We ran PBEsol on HSE06 geometries on a defect pair of Ga replacing Zn and a Zn monovacancy (Ga_Zn–V_Zn) in ZnO (charge +1, spin 1, about Cs symmetry, nucleus: Zn with 4 O at 1.94 to 2.00 Å, 2.0 Å from the atom with the most spin, mean of 2 alike, the higher in isotropic coupling's size of 2 such) (remark: the isotropic part lacks core polarization) and found that its ⁶⁷Zn isotropic hyperfine interaction A_iso is -7.90 MHz and its axial hyperfine parameter b(⁶⁷Zn) (where A∥ = a + 2b) is -1.15 MHz.